{"formula": "amorphous InGaZnO4 of low density (5.24 g/cm³)", "case": "In atom (neighbours O at 2.02, 2.09, 2.12, 2.19 and 2.21 Å; nearest metal In at 3.17 Å; 4.44 Å from the defect) at an O vacancy holding one H (charge 0; as H on metal; the missing O was bonded to 1 In and 2 Zn; nearest metals Zn at 1.6 Å, Zn at 2.0 Å, In at 2.1 Å, Zn at 3.8 Å and In at 4.0 Å)", "xc": "HSE06 on r2SCAN geometries", "remark": "not checked against measurements; a learned potential made the glass; it may ionize in a larger cell; this method's Ga and In couplings were 30 to 70% too small in two measured radicals; the isotropic part lacks core polarization; this form is never the stable one in HSE06", "isotropic hyperfine interaction with the indium-115 nucleus [MHz]": 114, "principal ¹¹⁵In hyperfine coupling constant of least magnitude [MHz]": 112, "principal value of A(¹¹⁵In) with the second-largest magnitude [MHz]": 113, "principal value of A(¹¹⁵In) with the largest magnitude [MHz]": 115}